Calculated properties

Within r2SCAN+rVV10, BiGaS₃ (P2₁/c) (element: S) is found to have a surface V_S formation energy of 2.60 eV.